Task: estimate the a mean-field microkinetic model on rev-vdW-DF2 (worse than guessing on published processes) result for the (EtCp)Ir(CO)2/O2/CH3OH three-step thermal ALD process for Ir on Ir(111) (doses: 10 Pa for 2 s then 100 Pa for 10 s then 100 Pa for 10 s, with 5 s purges) (remark: this model missed its lab check; the precursor already loosens a ligand as it lands; the model has no sink for the precursor's carbon, so any that stays limits growth; rests on which adsorbates are assumed to crowd each other; the precursor may go on decomposing, so the real window may end far lower; the film may be impure; near this end, may be a numerical spike; near this end, the outcome rests on a by-product's vapour pressure, which is very unsure).
Answer: ALD window lower temperature limit, 50–400 °C scan 325 °C

Q: What does a mean-field microkinetic model on optB88-vdW//rev-vdW-DF2 (worse than guessing on published processes) give for thermal ALD of Ru on Ru(0001) from Ru(cymene)(tmm), then O3, then H2 (doses: 10 Pa for 2 s then 100 Pa for 10 s then 100 Pa for 10 s, with 5 s purges, cymene: p-cymene, tmm: trimethylenemethane) (remark: this model missed its lab check; the model has no sink for the precursor's carbon, so any that stays limits growth)?
A: The ALD window lower temperature limit, 50–400 °C scan is 200 °C.

Task: estimate the a mean-field microkinetic model on r2SCAN+rVV10//rev-vdW-DF2 (worse than guessing on published processes) result for thermal atomic layer deposition of rhodium from [Rh(acac)(cod)] and O2 on the Rh(111) surface (doses: 10 Pa for 2 s then 100 Pa for 10 s, with 5 s purges, acac: acetylacetonate, cod: 1,5-cyclooctadiene) (remark: this model missed its lab check; the model has no sink for the precursor's carbon, so any that stays limits growth; the slab's lower magnetic state isn't used).
Answer: ALD window lower temperature limit, 50–400 °C scan 225 °C

Q: What does a mean-field microkinetic model on rev-vdW-DF2 (worse than guessing on published processes) give for thermal atomic layer deposition of molybdenum on Mo(110) from bis(cyclopentadienyl)molybdenum dihydride with O2 as the co-reactant (doses: 10 Pa for 2 s then 100 Pa for 10 s, with 5 s purges) (remark: this model missed its lab check; the model has no sink for the precursor's carbon, so any that stays limits growth; saturation is unsure, as dense layers rebuild the surface; rests on which adsorbates are assumed to crowd each other; the precursor may go on decomposing, so the real window may end far lower; the film may be impure)?
A: The ALD window lower temperature limit, 50–400 °C scan is 375 °C.

Task: estimate the a mean-field microkinetic model on RPBE//rev-vdW-DF2 (worse than guessing on published processes) result for thermal ALD of MoSi2 on Si-terminated hexagonal MoSi2(10-11) from MoF6, then SiH4, then H2 (doses: 10 Pa for 2 s then 100 Pa for 10 s then 100 Pa for 10 s, with 5 s purges) (remark: this model missed its lab check; some by-products' volatility is assumed; saturation is unsure, as dense layers rebuild the surface; a dose's limit may be the assumed depth at some temperatures).
Answer: ALD window lower temperature limit, 50–400 °C scan 375 °C and ALD window upper limit (scan range 50–400 °C) 400 °C